First-principles data

orthorhombic Sr<sub>2</sub>Fe(CN)<sub>2</sub> [Ibam] was studied in r²SCAN, where its magnetization M equals 0.0 μB per atom.
monoclinic Pr<sub>4</sub>Cu<sub>2</sub>O<sub>7</sub> [C2/m] was studied in r2SCAN+rVV10 (remark: 4f moments left out), where its magnetization M equals 0.0 μB per atom.